InGaZnO4 (amorphous), Ga atom (bonded to 4 O; 3.81 Å from the defect) at an O vacancy holding one H (charge +1; as H on metal; the missing O was bonded to 1 In and 2 Zn; nearest metals Zn at 2.0 Å, In at 2.1 Å, Zn at 2.3 Å, Ga at 2.8 Å and Ga at 3.0 Å)
functional: DFT (r2SCAN)
remark: such values missed their lab check; a learned potential made the glass
gallium-71 quadrupolar coupling C_Q: 9.7 MHz
EFG asymmetry parameter η: 0.88

tetragonal (P42/nmc) ZrO2 with Ba on 6.25% of the cation sites and compensating vacancies on 3.12% of the O sites, clamped to the polar phase's (111) plane at 0% biaxial strain, in its own lowest orientation, one quasi-random Zr30Ba2O62 cell
functional: DFT (r2SCAN)
remark: not checked against measurements; the tetragonal cell is distorted, and is tetragonal only on average
calculated bandgap energy (counting any defect levels): 4.1 eV

the aqueous cleavage of the Si-O bond of Si(OPO(OH)2)(OSiH3)2-OSiH3 (a cluster model of SiO2) by HF, 3 further explicit waters, etchant at 1 mol/L, associative path
functional: ωB97M-V/C-PCM//B3LYP-D4
remark: this method missed its lab check
Gibbs free energy of the product complex relative to the separated reactants at 25 °C: -10.1 kJ mol⁻¹

a-Si3N4 with 4.3 NH2/nm² and 4.3 NH/nm², reaction [C11H19O2]* + Ru(EtCp)2 → EtCp* + [C11H19O2]Ru(EtCp) (Ru(EtCp)2 = bis(ethylcyclopentadienyl)ruthenium) at a full inhibitor layer of 2,2,6,6-tetramethyl-3,5-heptanedione (enol) (bound by Hthd + NH2* → C11H19O2* + NH3; 1.7 per nm²), less one molecule per cell,, at a gas pressure of 10 Pa, in a 1.16 nm² simulation cell
functional: transition-state theory on optB88-vdW//r²SCAN+rVV10
remark: not checked against measurements; crowded by its periodic images; from a constrained structure, not a true saddle; its edge-sharing tetrahedra may be unusually reactive; one patch of a glass that a learned potential made; the reference layer relaxed to a lower form; the slab has a lower form; with estimated vibrations
decadic logarithm of the rate coefficient in s⁻¹ for reaction out of the adsorbed state at 250 °C: -56.4

m-ZrO2, substitutional tungsten impurity at the zirconium site, charge state +2
functional: DFT (r2SCAN)
net atomic charge from Bader analysis for one O atom 3.7 Å from the center of the defect: -1.29 e
net atomic charge from Bader analysis for one Zr atom 4.0 Å from the center of the defect: 2.68 e

single gas-phase pair of neutral Sr and Ag atoms, head-on approach along the lowest potential curve found, at the stated c.m. energy
functional: scalar-relativistic PBE0
remark: not checked against measurements
distance of closest approach r_0 at E = 1 eV: 2.174 angstrom
distance of closest approach r_0 at E = 3 eV: 1.991 angstrom
distance of closest approach r_0 at E = 10 eV: 1.715 angstrom
distance of closest approach r_0 at E = 30 eV: 1.444 angstrom
distance of closest approach r_0 at E = 100 eV: 1.156 angstrom
distance of closest approach r_0 at E = 300 eV: 0.917 angstrom

P adatom on free-standing monolayer 2H-MoS2
functional: hybrid DFT (HSE06)
favored charge state with the Fermi energy at the gap centre: 0.00 e
most positive thermodynamically stable charge: 1 e
lowest stable charge state: -1 e

wurtzite AlN with Sc on 8.33% of the cation sites, (0001) film at -2% biaxial strain, one quasi-random Al44Sc4N48 cell, single domain
functional: DFT (r2SCAN)
remark: not checked against measurements
elastic modulus C11: 410 GPa
elastic modulus C12: 168 GPa
elastic modulus C13: 120 GPa
elastic modulus C33: 387 GPa
elastic modulus C44: 106 GPa

gaseous AlF(NH2)⁺, cation of: amidofluoroaluminium
functional: ωB97M-V//ωB97X-D3(BJ)
ground-state multiplicity: 1

amorphous HfO2 film surface carrying 6.7 fluorine atoms per nm², reaction Hf* + 4 F* + 2 pyridine(g) → Hf vacancy + HfF4(py)2(g) (py = pyridine) at a top Hf atom (originally bonded to 5 F and 1 O), in-plane supercell area: 1.19 nm2
functional: rev-vdW-DF2//r²SCAN+rVV10
remark: not checked against measurements; one patch of a glass that a learned potential made; the surface is metastable, as it has a lower form
ΔE_rxn per atom removed (overall reaction): 1.40 eV

clean Mo(110) vs. a-Si3N4 bearing 4.3 NH2/nm² and 4.3 NH/nm², initial uptake of dicarbonyl(methylcyclopentadienyl)(nitrosyl)molybdenum after the inhibitor (dimethylamino)trimethylsilane (100 Pa; a layer with a one-molecule gap in each cell wherever it stays), under 10 Pa of precursor
functional: transition-state theory on r²SCAN+rVV10 (no better than guessing on published processes)
remark: this method missed its lab check on sticking probabilities; first steps on ideal surfaces, not a film's selectivity; one patch of a glass that a learned potential made; the slab has a lower form; this approach missed its lab check on selectivity; uptake on Mo(110) may be too high
log10 uptake rate on Mo(110) minus log10 uptake rate on Si3N4 at 150 °C: 11.4
log10 uptake rate on Mo(110) minus log10 uptake rate on Si3N4 at 250 °C: 10.3
log10 uptake rate on Mo(110) minus log10 uptake rate on Si3N4 at 350 °C: 9.5

tetragonal Cu4CaP2 (No. 136), geometry optimized at the r²SCAN level
functional: DFT-PBEsol
areal ballistic conductance for transport normal to the (001) plane: 0.342 ×10¹⁵ S/m²
areal ballistic conductance for transport normal to the (100) plane: 0.193 ×10¹⁵ S/m²
areal ballistic conductance for transport normal to the (110) plane: 0.199 ×10¹⁵ S/m²
areal ballistic conductance for transport normal to the (101) plane: 0.337 ×10¹⁵ S/m²
areal ballistic conductance for transport normal to the (111) plane: 0.326 ×10¹⁵ S/m²

clean Co(0001) compared with amorphous HfO2 with an OH density of 6.7 nm⁻², initial uptake of tetrakis(dimethylamido)hafnium after the inhibitor 3-hexyne (100 Pa; a full layer wherever it stays), under 10 Pa of precursor
functional: transition-state theory on optB88-vdW//r²SCAN+rVV10 (no better than guessing on published processes)
remark: r2SCAN+rVV10 missed its lab check on sticking probabilities; first steps on ideal surfaces, not a film's selectivity; one patch of a glass that a learned potential made; this approach missed its lab check on selectivity; uptake on Co(0001) is rough
log10 uptake rate on Co(0001) minus log10 uptake rate on HfO2 at 150 °C: -26.2
log10 uptake rate on Co(0001) minus log10 uptake rate on HfO2 at 250 °C: -23.0
log10 uptake rate on Co(0001) minus log10 uptake rate on HfO2 at 350 °C: -20.7

rearranged form of fluorinated β-Ga2O3(010), with terminal F and bridging F, after replacing 4.4 O per nm² by 2 F each, in-plane supercell area: 1.37 nm2
functional: HSE06//r²SCAN+rVV10
remark: a rebuilt layer, which a real surface needn't reach
E_HOMO of the slab's top half (vs. vacuum level): -10.47 eV
lowest empty level of the top half of the slab, measured from vacuum: -5.18 eV

reaction Rh(EtCp)(cod)* → Rh(cyclo[C(CHCH3)CHCHCHCH])(cod)* + H* on Rh(111) precovered with 1.3 (EtCp) per nm², 1.57 nm² cell, cod: 1,5-cyclooctadiene
functional: rev-vdW-DF2
remark: this method missed its lab check on clean surfaces' barriers
E_a from the adsorbed reactant: 0.41 eV
coverage-induced shift of the transition-state energy from its clean-surface value, both relative to the gas phase: 0.36 eV

Hf(NH)I2(a) → Hf(NH)I(a) + I(a) on HfN(100)-Hf/N
functional: RPBE//rev-vdW-DF2
remark: the program warned about an electronic state
E_a from the adsorbed reactant: 0.31 eV

a-GaZnO (Ga:Zn = 1:1), O atom (of a hydroxyl; neighbours Ga at 1.90 Å (which has 3 O), Ga at 2.02 Å (5 O); H at 0.976 Å; 0.98 Å from the defect) at an O vacancy holding two H (charge +2; as one H on metal and a hydroxyl; the missing O was bonded to 2 Ga and 2 Zn; nearest metals Ga at 1.8 Å, Zn at 2.6 Å, Zn at 2.9 Å, Ga at 3.0 Å and Zn at 3.1 Å)
functional: DFT (r2SCAN)
remark: such values missed their lab check; a learned potential made the glass
electric quadrupole coupling constant C_Q of the O-17 nucleus: 7.15 MHz
EFG asymmetry parameter η: 0.67

a free-standing (100) film of 6 cation layers cut from antipolar orthorhombic (Pbca) Hf0.5Zr0.5O2, indexed on a 10.0 × 5.2 × 5.1 Å cell, Hf and Zr in alternate planes, with 4 H2O taken up on each face per 27 Å² cell
functional: r²SCAN+rVV10
remark: not checked against measurements
average cation Bader charge in cation layer 1 from the surface (averaged over both surfaces): 2.68 e
average cation Bader charge in cation layer 2 from the surface (averaged over both surfaces): 2.67 e
average cation Bader charge in cation layer 3 from the surface (averaged over both surfaces): 2.67 e

amorphous InGaZnO_x (In/Ga/Zn molar ratio 1/1/2), Zn atom (bonded to 4 O; 3.14 Å from the defect) at interstitial H (charge +1; as a hydroxyl; nearest metals Ga at 2.4 Å, Ga at 2.6 Å, In at 2.8 Å, Zn at 3.1 Å and In at 3.3 Å)
functional: DFT (r2SCAN)
remark: not checked against measurements; a learned potential made the glass; without the cell's charged background, about 0.2 eV higher per unit of positive charge; with the core hole its sign may differ
Zn 1s XPS binding energy shift (initial-state approximation) referenced to the mean of all Zn sites in the defect-free film: 0.23 eV
Zn 1s binding energy shift without final-state effects, relative to the same atom in the absence of the defect: 0.10 eV

clean (110) surface of tungsten, TaCl5 adsorbed on a full inhibitor layer of aniline (bound by aniline → C6H6N* + ½ H2; 2.0 per nm²), less one molecule per cell,, 1.48 nm² periodic slab model
functional: optB88-vdW//r²SCAN+rVV10
remark: not checked against measurements
molecular E_ads, negative for exothermic adsorption: -4.33 eV

the reactant complex of the gas-phase oxidative addition Pt(CH3)2 + CH3OH → PtH(CH3O)(CH3)2, singlet
functional: ωB97X-D3(BJ)
entropy minus the summed entropies of the isolated reactants, all at 1 bar and 298 K: -148.2 J/(mol K)
net charge of the first reactant fragment from Hirshfeld population analysis: -0.16 e

bare TiN(100), reaction [C5H9O2]* + Ru(tmm)(CO)3 → [C5H9O2]Ru(tmm)(CO)2* + CO (Ru(tmm)(CO)3 = tricarbonyl(trimethylenemethane)ruthenium) at a full inhibitor layer of pivalic acid (bound by tBuCOOH → C5H9O2* + ½ H2; 3.9 per nm²), 1.78 nm² cell, gas at 10 Pa
functional: transition-state theory on optB88-vdW//r²SCAN+rVV10
remark: not checked against measurements; from a constrained structure, not a true saddle; its electronic state is in doubt; the reference layer relaxed to a lower form; with estimated vibrations
decadic logarithm of the rate coefficient in s⁻¹ for reaction out of the adsorbed state at 250 °C: -75.4

a Si dangling bond (backed by three C) near the interface of SiO2 on the polar faces of 4H-SiC, 0.8 Å into the 4H-SiC from interface 1, the Si face, (0001), of 4H-SiC against SiO2, total charge 0, reaction: Si-Cl + H2O → Si-OH + HCl
functional: RPBE + transition-state theory with a kT/h prefactor
remark: one path at one site in one model; an end point may not be fully relaxed; the path dips below its end; not checked against measurements
log10 of the reverse-reaction rate per second with zero-point vibrational energy correction, 125 °C: -10.0
log10 of the reverse-reaction rate per second with zero-point vibrational energy correction, 400 °C: -0.4

gas-phase dissociative ionization e⁻ + Si(NsBu2) → Si⁺ + NsBu2 + 2 e⁻
functional: ωB97M-V//ωB97X-D3(BJ)
remark: not checked against measurements
minimum energy thermochemically required for the reaction at 0 K: 11.70 eV

SiOCH, modeled as methylated amorphous SiO2 with 2.8 Si-CH3 and 1.4 OH per nm², MoO2Cl2 adsorbed on a full inhibitor layer of (dimethylamino)trimethylsilane (bound by SiMe3(NMe2) + H* → SiC3H9* + C2H7N; 0.7 per nm²), 1.45 nm² periodic slab model
functional: r²SCAN+rVV10
remark: one patch of a glass that a learned potential made; the slab may have a lower form
closest Mo···H contact, Mo of the molecule to H of the surface: 3.04 angstrom
Δz of the precursor's Mo from the undisturbed layer's top heavy atom, positive above it: -1.1 angstrom
Bader net charge of the adsorbate: 0.00 e

clean GaN(10-10) surface, etch step *Ga + *NH2 + HF(g) → *Ga-F + NH3(g) (HF turning NH2 into NH3; once the site has reacted with 2 HF), lateral cell size: 0.99 nm²
functional: rev-vdW-DF2//r²SCAN+rVV10
remark: not checked against measurements
reactant adsorption energy (negative if bound): -0.84 eV
net energy change from isolated reactants to isolated products: 1.66 eV
ΔE_rxn (separated reactants → separated products, best site found): 0.01 eV
energy change on forming the adsorbed products from the separated reactants: -0.07 eV

Ir(111) surface with a 1/4 ML (2×2) oxygen overlayer in fcc hollow sites, C atom (bonded to H and 2 C, and to Ir of the surface; C-C 1.42 to 1.49 Å, C-surface Ir 2.23 Å) of intact adsorbed pyrrole, surface concentration Γ = 0.98 nm⁻²
functional: r²SCAN ΔSCF on r²SCAN+rVV10 geometries
remark: not checked against measurements; a bond of the surface opens
core-level C 1s binding-energy shift (relative to C bonded to H and 2 C in gaseous pyrrole, after adding the adsorbate-free surface's work function): 0.04 eV
initial-state part of the C 1s shift (relative to C bonded to H and 2 C in gaseous pyrrole, after adding the adsorbate-free surface's work function): 3.14 eV
final-state (screening) part of the C 1s shift (relative to C bonded to H and 2 C in gaseous pyrrole, after adding the adsorbate-free surface's work function): -3.10 eV

Cu2Al3 (P-3m1), off-center Cl on Al's site, the 2d Al site
functional: r²SCAN + defect scattering theory
remark: not checked against measurements
orientationally averaged specific residual resistivity (dilute limit): 30.4 μΩ cm per at.%
specific residual resistivity along the a axis (dilute limit): 28.7 μΩ cm per at.%
c-axis residual resistivity per atomic percent in the dilute limit: 33.9 μΩ cm per at.%

amorphous Si2N2O, reaction Si-N + H2 → Si-H + H-N of one molecule with one Si-N bond, at one 1.73 Å bond picked as typical, with the attacked Si bonded to 1 O and 3 N, and the leaving N to 3 Si at angles of 86° and 119° to the bond
functional: r²SCAN on r²SCAN+rVV10 geometries
remark: barely checked against measurements; a learned potential made the glass; other bonds change too; probably about 0.2 eV too low, to judge by coupled cluster on molecules; the highest of 3 saddles; the attacked bond doesn't fully break
E_TS (vs. free gas + empty glass): 2.91 eV
barrier height from the molecule's lowest-energy configuration adjacent to the bond: 1.89 eV

GaSb-I, substitutional boron impurity at the antimony site, charge state -2
functional: PBEsol (partly with r²SCAN force constants) + T-matrix
remark: not checked against measurements; the defect's scattering is probably a little low; a weak resonance can come from the cell's size; the host's gap nearly or wholly closes in this functional
resonance frequency for phonon scattering: 2.6 THz

GB diffusion of Si in fcc Al, Σ9 (221)[1-10] symmetric tilt boundary
functional: RPBE
remark: the same calculation in r2SCAN missed its lab check
segregation energy relative to the most stable site in bulk Al (negative = favourable): -0.20 eV

aqueous cleavage of the Si-N bond of Si(OH)3-NHSiH3 (a cluster model of silicon nitride) by water (helped by acetic acid), 3 additional explicit water molecules, 1 M etchant, associative mechanism
functional: r²SCAN-D4/SMD//B3LYP-D4
remark: this method missed its lab check; in ωB97M-V/SMD it lies below a neighboring minimum, so is no barrier from that side
G(TS2) − G(separated reactants) for H transfer at 25 °C: 9.8 kJ mol⁻¹